DFT results

RuO2(110)/GeSe monolayer junction; r2SCAN+rVV10 (remark: the sheet didn't stay whole); unrelaxed work of separation W_sep: 1.995 J/m²; interfacial spacing: 1.724 angstrom; contact work function: 5.498 eV; change in vacuum level upon adsorption of the 2D material: -1.007 eV
hexagonal Mo2GaC(0001)/cubic Cu2O(111) interface; r2SCAN+rVV10 with HSE06 band edges (remark: this method failed a lab check: a barrier's change between two metals on one substrate); n-type barrier height: 0.72 eV; p-type barrier height: 1.23 eV
hexagonal MgB2(10-11) deposited on tetragonal Ta2Se(001); r2SCAN+rVV10; interface separation energy: 0.69 J/m²; minimum atom–atom distance between film and substrate: 2.35 angstrom; work function of MgB2 minus that of Ta2Se: -0.18 eV
CdTe(110)/Pd2Si interface; r²SCAN; specific interface energy γi: 0.81 J/m²
I4/mmm Th2N2Te(101) on Fm-3m Li2S(111); r2SCAN+rVV10 with HSE06 band edges; VBO (Th2N2Te relative to Li2S): 1.98 eV; CBO (Th2N2Te relative to Li2S): -0.30 eV
P4/nmm BiOF(001) on Pnna GeAsSe(001); r2SCAN+rVV10; interface separation energy: 0.32 J/m²; minimum atom–atom distance between film and substrate: 3.39 angstrom; potential step due to the interface dipole: 0.26 eV
rhombohedral MoS2(0001)/hexagonal BN(0001) heterostructure; r2SCAN+rVV10 with HSE06 band edges; VBO (MoS2 relative to BN): 0.89 eV; CBO (MoS2 relative to BN): -3.22 eV
Zr3Pd on amorphous Al2O3; r²SCAN (remark: a learned potential made the glass); work function Φ of the detached electrode: 3.423 eV; unrelaxed work of separation: 3.688 J/m²